Formula & Symmetry & System & Functional & Cubic anharmonic force as a percentage of the harmonic force at classical thermal displacements & Four-phonon percentage of the total scattering rate of heat-carrying phonons & Percent of lattice heat conduction due to interband phonon tunneling \\
\hline
BiMnSbO6 & P-31c & at 300 K & r²SCAN+U & 13 & 8 & 6 \\